First-principles data

Compound & Space group & Case & Method & Remark & DMFT power factor in the paramagnetic state at 600 K [μW/(cm K²)] \\
\hline
TaFe2Ru9Ga6 & P-31m & double counting: fixed, bands: r2scan, kelvin: 600 & r2SCAN+DMFT at 600 K with a fixed double counting & sensitive to the assumed scattering & 7.1 \\